DFT results

Formula & Space group & Theory & Result \\
\hline
KLiSn4Br10 & I422 & PBEsol & hole eff. mass (directional harmonic avg.) 1.459 m0 \\
LaRuPbSi (lanthanum ruthenium lead silicide) & P2$_{1}$/m, monoclinic & PBEsol+DMFT & largest local d moment surviving at long times in the paramagnet 0.083 μ_B; largest instantaneous d-shell magnetic moment 1.452 μ_B; quasi-particle mass in units of the bare band mass 1.057 \\